Crystal; Space group; Case; Functional; Remark; E_form [eV]
ordered SnS1.6Se0.4; P-3m1; neutral Se antisite on the S site (Se_{S}) (site 1 of 4), 45-atom cell, from the pure elements; rVV10; -; 0.30
Sc4AuAg2In; R-3m; neutral Au antisite on the Sc site (Au_{Sc}) (14-fold site), 32-atom cell, from the pure elements; hybrid DFT (HSE06); doubtful: it includes the strain energy of another functional's geometry; 0.36
NaSnGaF6; P312; neutral interstitial Cu (Cu_{i}), 27-atom cell, from the pure elements; DFT (r2SCAN); -; 2.90
SrRu2BGe2; P4/mmm; neutral vacancy on the Sr sublattice (V_{Sr}), 24-atom cell, from the pure elements; DFT (r2SCAN); -; 2.51